First-principles data

Q: What does r2SCAN give for tetragonal VFeRh4Zn2 (space group P4/mmm, No. 123)?
A: The per-atom electron population of the occupied Zn(3d) states is 10 and the occupied Zn 3d band center relative to the Fermi level is -7.40 eV.

Q: What does r2SCAN+rVV10 give for monoclinic Rb2CdThS4 (space group P2/m, No. 10)?
A: The mh* along b is 0.48 m_e, the effective hole mass along a direction tilted 7° from the normal to the b–c plane is 2.0 m_e and the hole effective mass at 7° from the c axis is 5.7 m_e.

Task: estimate the r2SCAN shifted to the HSE06 gap result for monoclinic K2Cd2IrO6 (space group C2/m, No. 12).
Answer: refractive index extrapolated to infinite wavelength 2.51, ε∞ 6.29, real refractive index (589 nm) 3.30, long-wavelength birefringence 0.757, optical birefringence at 589 nm 1.672 and photon energy at which the direct absorption coefficient reaches 1 μm⁻¹ 1.64 eV

Q: What does r2SCAN give for orthorhombic LaMg5Rh6 (space group Cmmm, No. 65)?
A: The bare plasma frequency ωpl is 4.32 eV, the root-mean-square Fermi velocity is 5.09 ×10⁵ m/s, the ρλ is 13.8 ×10⁻¹⁶ Ω m², the lowest free-carrier plasma energy is 4.23 eV, the ωp,max is 4.49 eV and the resistivity × MFP along the best axis is 12.4 ×10⁻¹⁶ Ω m².

Task: estimate the r2SCAN result for tetragonal LaNiAlN (space group P4/nmm, No. 129).
Answer: average Bader volume per La atom 20.1 Å^3, average Bader volume per Ni atom 20.8 Å^3, average Bader volume per Al atom 7.1 Å^3 and average Bader volume per N atom 16.5 Å^3

Task: estimate the r2SCAN result for orthorhombic FeCo2Pt6 (space group Fmmm, No. 69).
Answer: single-crystal elastic constant C11 323 GPa, single-crystal elastic constant C12 176 GPa, single-crystal elastic constant C13 222 GPa, single-crystal elastic constant C22 327 GPa, single-crystal elastic constant C23 175 GPa and single-crystal elastic constant C33 325 GPa

Q: What does r2SCAN+rVV10 give for monoclinic BaPtAuBiSb (space group P2_1/m, No. 11)?
A: The absorption cross section per unit volume of a small sphere in water from 400 to 700 nm is 19 μm²/μm³ and the absorption cross section per unit volume of a small sphere in water from 700 to 1350 nm is 6.8 μm²/μm³.

Task: estimate the r2SCAN result for cubic ScNi4Cd (space group F-43m, No. 216).
Answer: average Bader volume per Sc atom 10.3 Å^3, average Bader volume per Ni atom 13.1 Å^3 and average Bader volume per Cd atom 16.6 Å^3

Q: What does r2SCAN give for cubic TaNi4Ir (space group F-43m, No. 216)?
A: The volume is 12.0 Å^3/atom.

Task: estimate the r2SCAN+rVV10 result for cubic Fr2PaAt6 (space group Fm-3m, No. 225).
Answer: Pa–At nearest-neighbor distance 3.12 angstrom and Fr–At nearest-neighbor distance 4.31 angstrom

Task: estimate the r2SCAN+rVV10 result for monoclinic Sr2LaAgSe4 (space group P2/m, No. 10).
Answer: La–Se nearest-neighbor distance 2.99 angstrom, Ag–Se nearest-neighbor distance 3.00 angstrom and Sr–Se nearest-neighbor distance 3.06 angstrom

Q: What does r2SCAN+rVV10 give for KGdS2 (space group R-3m)?
A: The VBM-referenced center of mass of the occupied S 3p partial DOS is -1.36 eV.

Task: estimate the r2SCAN result for monoclinic Ca2Ir2In (space group C2/c, No. 15).
Answer: unscreened plasma energy of the conduction electrons 2.67 eV, lowest principal unscreened plasma frequency 2.15 eV, lowest plasmon energy 11.45 eV, percentage of solar radiation absorbed by an opaque slab 51 %, VLT (10 nm film) 28 % and hyperbolic spectral bandwidth Δ(ħω) 0.00 eV

Q: What does r2SCAN+U give for SrCaMn2O6 (space group I-42m)?
A: The in-plane electron effective mass m*ab is 0.39 m_e and the electron effective mass me* along the c direction is 0.73 m_e.

Q: What does r2SCAN+rVV10 give for tetragonal Ba8Bi4O3 (space group I4/mmm, No. 139) (remark: metallic, and in good metals electrons carry most of the heat)?
A: The Pugh's ratio B/G is 2.23, the vl is 2.96 km/s, the transverse speed of sound is 1.57 km/s, the mean sound velocity vm is 1.75 km/s, the Debye characteristic temperature is 160 K and the minimum lattice thermal conductivity is 0.32 W/m·K.

Q: What does r2SCAN give for Ca2Pd6GeB (space group R-3m)?
A: The DOS at the Fermi level is 0.36 per eV per atom.

Q: What does r2SCAN give for cubic RuRhAlSi (space group F-43m, No. 216)?
A: The per-atom electron population of the occupied Ru(4d) states is 7.7, the occupied Ru 4d band center relative to the Fermi level is -3.54 eV, the per-atom electron population of the occupied Rh(4d) states is 8.4, the occupied Rh 4d band center relative to the Fermi level is -4.26 eV, the per-atom electron population of the occupied Al(3p) states is 2.0 and the occupied Al 3p band center relative to the Fermi level is -5.58 eV.

Task: estimate the r2SCAN result for tetragonal CaLaMg2Au4 (space group P4/mmm, No. 123).
Answer: volume 21.9 Å^3/atom

Task: estimate the r2SCAN result for rhombohedral Ta6Al7 (space group R-3m, No. 166).
Answer: interband contribution to ε2 at 3 eV 17 and interband contribution to ε2 at 5 eV 10

Task: estimate the r2SCAN result for tetragonal BaIr2Ga2 (space group I4/mmm, No. 139).
Answer: average partial charge on barium by Bader partitioning 1.31 e, average partial charge on iridium by Bader partitioning -0.93 e and average partial charge on gallium by Bader partitioning 0.28 e

Q: What does r2SCAN give for orthorhombic Ag6ZnSn (space group Amm2, No. 38)?
A: The Zn-site Vzz is -1.05 ×10²¹ V/m², the EFG asymmetry (Zn) is 0.04, the magnitude of e²qQ/h at the Zn site is 3.10 MHz and the highest nuclear quadrupole resonance frequency of zinc is 0.931 MHz.

Q: What does r2SCAN give for Y4Mg5Ni2 (space group P2/m)?
A: The average partial charge on yttrium by Bader partitioning is 1.30 e, the average partial charge on magnesium by Bader partitioning is -0.06 e and the average partial charge on nickel by Bader partitioning is -2.44 e.

Task: estimate the r2SCAN+rVV10 result for MnInAlTe4 (space group I-4).
Answer: mh* (ab plane) 1.8 m_e and hole effective mass along the c axis 1.3 m_e

Task: estimate the r2SCAN result for orthorhombic Y6C4Te (space group Cmcm, No. 63).
Answer: Y–C nearest-neighbor distance 2.33 angstrom and Y–Te nearest-neighbor distance 3.00 angstrom